Ir3O8Rh (space group Cmmm) ((001) biaxial strain, ε = +1%) was studied in MACE-MPA-0 (machine-learned potential), where its strain energy Es equals 2.457 meV per atom and its mean in-plane stress σ∥ (positive = tensile) equals 3.489 GPa. Within DFT (PBE), Co2Nb (space group P-3m1) (in the unit cell of VCo2) is found to have a DOS(EF) of 1.300 states/eV per atom, a mean Fermi velocity ⟨vF⟩ of 2.865 10⁵ m/s, a spin polarisation of the electronic states near the Fermi level of -31.40 % and a maximum spin magnetic moment on a single atom of 1.154 μB.